Calculated properties

Q: What does HSE give for B at a substitutional site neighboring a Fe interstitial defect in diamond cubic Si (space group Fd-3m, cubic) (charge +1, spin 2, about Cs symmetry, nucleus: Fe with 1 B at 2.17 Å and 9 Si at 2.44 to 2.87 Å, part of the defect and with the most spin) (remark: transition-metal guests' couplings missed their lab check; the orbital term is left out, and may be large)?
A: The principal value of A(⁵⁷Fe) closest to zero is -6.56 MHz, the principal value of A(⁵⁷Fe) with the middle absolute value is -13.1 MHz, the largest-magnitude principal component of A(⁵⁷Fe) is -19.3 MHz and the core polarisation contribution to the ⁵⁷Fe Fermi contact coupling is -25.9 MHz.